ordered ZnS$_{0.5}$Se$_{0.5}$ (space group Cm, monoclinic); PBEsol; E$_{form}$: -0.74 eV atom⁻¹
ordered Sn$_{0.25}$Si$_{0.75}$O$_{2}$ (space group Pmm2, orthorhombic), -1% uniaxial strain parallel to [001]; PET-MAD-S 1.6 (machine-learned potential); atomic volume: 8.8 Å3/atom
hexagonal WSi$_{2}$; LDA (VWN); computed electronic band gap: 0.00 eV [experiment: WSi2 (hexagonal, P6222): band gap = 0.4 eV (film, resistivity vs temperature)]
Cs$_{2}$FCl (space group R-3m, rhombohedral); PBE; electron effective mass m*: 0.42 m0